Calculated properties

1. Ti$_2$V$_2$Si$_3$Pd (Pm), +1% strain applied along the [001] axis: DFT (PBE) V/N 15 Å³ per atom
2. MgLa2BiO6 (R-3), at 12 GPa: r2SCAN meta-GGA density of states within about 0.2 eV of the Fermi energy 0.427 states/eV per atom